DFT results

Mn$_{2}$P$_{2}$O$_{7}$ [P2$_{1}$/c, monoclinic], -1.6% biaxial strain parallel to (001) | LDA (remark: not the ground state) | magnetization M 0.91 Bohr magnetons per atom